DFT results

When MgCdS2 (space group P3m1) (+1% biaxial strain in the (10-10) plane) is calculated with B3PW91, the calculated band gap is 3.28 eV.